Compound & Space group & System & Theory & Remark & Result \\
\hline
Zr$_{3}$Se$_{4}$ & - & film, in (001) orientation,, about 12 Å thick, with Te for the outermost Se & DFT-PBEsol & - & average nearest-neighbor distance ⟨d$_{NN}$⟩ 2.646 angstrom; thickness between the outermost atoms 11.49 angstrom; minimum distance d$_{min}$ from a substitution site to any atom in the rest of the slab 2.735 angstrom \\
(110) CePdIn$_{4}$ surface & Cmcm, No. 63 & 4.4 Å film & DFT-PBEsol & - & average nearest-neighbor distance ⟨d$_{NN}$⟩ 2.720 angstrom; film thickness (nucleus to nucleus) 3.259 angstrom; minimum distance between any two atoms 2.653 angstrom \\
Ti2RuNiGe2 & Pmn21 & (100) surface, 5.7 Å film & DFT (r2SCAN) & - & average nearest-neighbor distance ⟨d$_{NN}$⟩ 2.438 angstrom; film thickness (nucleus to nucleus) 4.719 angstrom; minimum distance between any two atoms 2.401 angstrom \\
(100) BaCa$_{3}$Pd surface & I4mm, No. 107 & 11.4 Å film & DFT (r2SCAN) & - & average nearest-neighbor distance ⟨d$_{NN}$⟩ 2.867 angstrom; film thickness (nucleus to nucleus) 9.550 angstrom; minimum distance between any two atoms 2.771 angstrom \\
(11$\bar{2}$0) Tl$_{3}$OAt surface & P6$_{3}$/mmc, No. 194 & 10.8 Å film & hybrid DFT (HSE06) & - & average nearest-neighbor distance ⟨d$_{NN}$⟩ 2.752 angstrom; film thickness (nucleus to nucleus) 10.59 angstrom; minimum distance between any two atoms 2.486 angstrom \\
Mg$_{4}$PdBi & - & film, in (001) orientation,, about 10 Å thick (on the ordered crystal's own axes), with In for the outermost Mg & DFT-PBEsol & - & average nearest-neighbor distance ⟨d$_{NN}$⟩ 2.690 angstrom; thickness between the outermost atoms 8.990 angstrom; minimum distance d$_{min}$ from a substitution site to any atom in the rest of the slab 2.663 angstrom \\
CaY$_{3}$ & - & film, in (0001) orientation,, about 11 Å thick ({0001} on the underlying hexagonal axes), with La for the outermost Ca & DFT-PBEsol & - & average nearest-neighbor distance ⟨d$_{NN}$⟩ 3.459 angstrom; thickness between the outermost atoms 8.549 angstrom; minimum distance d$_{min}$ from a substitution site to any atom in the rest of the slab 3.410 angstrom \\
(100) SrAu$_{2}$SiSe$_{4}$ surface & I222, No. 23 & 13.1 Å film & DFT (r2SCAN) & - & average nearest-neighbor distance ⟨d$_{NN}$⟩ 2.434 angstrom; film thickness (nucleus to nucleus) 13.52 angstrom; minimum distance between any two atoms 2.269 angstrom \\
Ti$_{2}$ZrMoTe$_{8}$ & P2/m, No. 10 & nanosheet, 2 layers & r2SCAN+rVV10 & not the ground state & average nearest-neighbor distance ⟨d$_{NN}$⟩ 2.781 angstrom; thickness between the outermost atoms 10.30 angstrom; average interlayer spacing 6.774 angstrom \\
BeP2 & P41212 & (001) surface, 8.5 Å film & hybrid DFT (HSE06) & - & average nearest-neighbor distance ⟨d$_{NN}$⟩ 2.125 angstrom; film thickness (nucleus to nucleus) 7.035 angstrom; minimum distance between any two atoms 2.102 angstrom \\
In5PAs4 & I4/mmm & (100) surface, 7.9 Å film & DFT (r2SCAN) & - & average nearest-neighbor distance ⟨d$_{NN}$⟩ 2.689 angstrom; film thickness (nucleus to nucleus) 6.399 angstrom; minimum distance between any two atoms 2.598 angstrom \\
(100) FePd$_{3}$ surface & I4/mmm, No. 139 & 3.8 Å film & DFT (r2SCAN) & - & average nearest-neighbor distance ⟨d$_{NN}$⟩ 2.560 angstrom; film thickness (nucleus to nucleus) 2.455 angstrom; minimum distance between any two atoms 2.531 angstrom \\
(11$\bar{2}$0) Mg$_{2}$HgZnTe$_{4}$ surface & P3m1, No. 156 & 9.0 Å film & DFT (r2SCAN) & - & average nearest-neighbor distance ⟨d$_{NN}$⟩ 2.704 angstrom; film thickness (nucleus to nucleus) 7.485 angstrom; minimum distance between any two atoms 2.572 angstrom \\
(110) Zr$_{5}$Rh$_{4}$Cu surface & P4/mmm, No. 123 & 4.6 Å film & DFT (r2SCAN) & - & average nearest-neighbor distance ⟨d$_{NN}$⟩ 2.613 angstrom; film thickness (nucleus to nucleus) 2.410 angstrom; minimum distance between any two atoms 2.577 angstrom \\
(11$\bar{2}$0) Nb$_{2}$CN surface & P3m1, No. 156 & 4.6 Å film & DFT (r2SCAN) & - & average nearest-neighbor distance ⟨d$_{NN}$⟩ 2.095 angstrom; film thickness (nucleus to nucleus) 3.177 angstrom; minimum distance between any two atoms 1.998 angstrom \\
(001) Rh$_{8}$Sn surface & I4/mmm, No. 139 & 3.8 Å film & DFT (r2SCAN) & - & average nearest-neighbor distance ⟨d$_{NN}$⟩ 2.581 angstrom; film thickness (nucleus to nucleus) 2.559 angstrom; minimum distance between any two atoms 2.527 angstrom \\
(010) FePd$_{6}$Au$_{5}$ surface & Cmmm, No. 65 & 11.9 Å film & DFT-PBEsol & - & average nearest-neighbor distance ⟨d$_{NN}$⟩ 2.713 angstrom; film thickness (nucleus to nucleus) 10.01 angstrom; minimum distance between any two atoms 2.627 angstrom \\
(100) Cs$_{2}$MoOF$_{5}$ surface & I4mm, No. 107 & 9.7 Å film & hybrid DFT (HSE06) & - & average nearest-neighbor distance ⟨d$_{NN}$⟩ 2.155 angstrom; film thickness (nucleus to nucleus) 9.132 angstrom; minimum distance between any two atoms 1.685 angstrom \\
Co2GaGe & Fm-3m & (110) surface, 8.1 Å film & DFT-PBEsol & - & average nearest-neighbor distance ⟨d$_{NN}$⟩ 2.404 angstrom; film thickness (nucleus to nucleus) 6.531 angstrom; minimum distance between any two atoms 2.351 angstrom \\
(110) CaMgYZn surface & P4mm, No. 99 & 5.0 Å film & DFT (r2SCAN) & - & average nearest-neighbor distance ⟨d$_{NN}$⟩ 2.996 angstrom; film thickness (nucleus to nucleus) 2.921 angstrom; minimum distance between any two atoms 2.862 angstrom \\
Co$_{2}$GaAl & - & film, in (110) orientation,, about 8 Å thick, with Mn for the outermost Al & DFT-PBEsol & - & average nearest-neighbor distance ⟨d$_{NN}$⟩ 2.406 angstrom; thickness between the outermost atoms 6.402 angstrom; minimum distance d$_{min}$ from a substitution site to any atom in the rest of the slab 2.438 angstrom \\
TiVC & I-4m2 & (100) surface, 4.1 Å film & DFT (r2SCAN) & - & average nearest-neighbor distance ⟨d$_{NN}$⟩ 2.011 angstrom; film thickness (nucleus to nucleus) 2.419 angstrom; minimum distance between any two atoms 1.944 angstrom \\
Sc4Pt2AuAg & R-3m & (11-20) surface, 7.0 Å film & DFT (r2SCAN) & - & average nearest-neighbor distance ⟨d$_{NN}$⟩ 2.780 angstrom; film thickness (nucleus to nucleus) 4.739 angstrom; minimum distance between any two atoms 2.637 angstrom \\
(10$\bar{1}$0) Sc$_{3}$CoIn$_{3}$Ge$_{2}$ surface & P$\bar{6}$2m, No. 189 & 18.2 Å film & DFT (r2SCAN) & - & average nearest-neighbor distance ⟨d$_{NN}$⟩ 2.706 angstrom; film thickness (nucleus to nucleus) 16.61 angstrom; minimum distance between any two atoms 2.598 angstrom \\
(100) Sr$_{2}$Mn$_{3}$As$_{2}$O$_{2}$ surface & I4/mmm, No. 139 & 7.8 Å film & DFT-PBEsol & - & average nearest-neighbor distance ⟨d$_{NN}$⟩ 2.243 angstrom; film thickness (nucleus to nucleus) 6.541 angstrom; minimum distance between any two atoms 1.932 angstrom \\
(110) CaAg$_{2}$TeSe$_{4}$ surface & Imma, No. 74 & 5.7 Å film & DFT (r2SCAN) & - & average nearest-neighbor distance ⟨d$_{NN}$⟩ 2.634 angstrom; film thickness (nucleus to nucleus) 3.931 angstrom; minimum distance between any two atoms 2.524 angstrom \\
(11$\bar{2}$0) LaYP$_{2}$ surface & R$\bar{3}$m, No. 166 & 10.2 Å film & DFT (r2SCAN) & - & average nearest-neighbor distance ⟨d$_{NN}$⟩ 2.826 angstrom; film thickness (nucleus to nucleus) 8.271 angstrom; minimum distance between any two atoms 2.716 angstrom \\
GeBiSbTe4 & C2/m & sheet, 1 layer & r2SCAN+rVV10 & - & average nearest-neighbor distance ⟨d$_{NN}$⟩ 2.984 angstrom; thickness between the outermost atoms 10.96 angstrom; a 4.284 angstrom; length of lattice vector b 7.434 angstrom \\
(100) NbV$_{6}$Mo$_{2}$ surface & C2/m, No. 12 & 9.1 Å film & DFT (r2SCAN) & - & average nearest-neighbor distance ⟨d$_{NN}$⟩ 2.514 angstrom; film thickness (nucleus to nucleus) 7.458 angstrom; minimum distance between any two atoms 2.378 angstrom \\
(110) La$_{2}$AsTe surface & P4/mmm, No. 123 & 9.4 Å film & DFT (r2SCAN) & - & average nearest-neighbor distance ⟨d$_{NN}$⟩ 3.071 angstrom; film thickness (nucleus to nucleus) 6.905 angstrom; minimum distance between any two atoms 2.918 angstrom \\
(100) HfTaN surface & P4/nmm, No. 129 & 4.9 Å film & DFT (r2SCAN) & - & average nearest-neighbor distance ⟨d$_{NN}$⟩ 2.107 angstrom; film thickness (nucleus to nucleus) 3.306 angstrom; minimum distance between any two atoms 1.999 angstrom \\
(100) Ti$_{4}$Nb$_{4}$Rh surface & I4/mmm, No. 139 & 9.6 Å film & DFT (r2SCAN) & - & average nearest-neighbor distance ⟨d$_{NN}$⟩ 2.689 angstrom; film thickness (nucleus to nucleus) 7.851 angstrom; minimum distance between any two atoms 2.595 angstrom \\